{"compound": "triclinic C1 Ge6 Si5 Sn2", "space_group": "P1", "system": "V_{Sn}^{0}, 42-atom cell, μi = μi(pure element)", "method": "PET-OMAD-S (machine-learned potential)", "formation enthalpy [eV]": 2.51}
{"compound": "tetragonal Cr1 Ni7", "space_group": "P4/mmm", "system": "V_{Ni}^{0} (site 3 of 3), 32 atoms per supercell", "method": "PBEsol", "mean radial shift ⟨Δr⟩ of the defect's first neighbours (negative if inward) [angstrom]": -0.033, "maximum host-atom displacement [angstrom]": 0.056}
{"compound": "C40 NbSi2(0001) surface", "system": "film thickness 11.0 Å", "method": "LDA", "electron work function [eV]": 4.32, "experiment": "NbSi2 (P6222): work function 4.34 eV"}
{"compound": "Ca3LaY3Te8", "space_group": "R-3m", "system": "neutral Ca vacancy, 30-atom cell, from the pure elements", "method": "r2SCAN", "formation enthalpy [eV]": 1.70}
{"compound": "cubic Ag1 Cl6 Cs2 Lu1", "space_group": "Fm-3m", "method": "PBEsol+D3", "calculated largest Eg near the Fermi energy [eV]": 3.610, "calculated energy gap between occupied and unoccupied states [eV]": 3.610}
{"compound": "monoclinic Ag2 Cu1 In4(001) surface", "space_group": "C2/m", "system": "film thickness 10.5 Å", "method": "HSE03", "calculated band gap Eg [eV]": 0.00}
{"compound": "orthorhombic Mo1 Si1 Ti1(001) surface", "space_group": "Pnma", "system": "film thickness 8.0 Å", "method": "r2SCAN", "surface formation energy [J/m2]": 2.53}
{"compound": "trigonal Ba3 Mn1 O6 Sb2(10-10) surface", "space_group": "P-3m1", "system": "film thickness 15.0 Å", "method": "PBEsol", "electron work function [eV]": 2.98}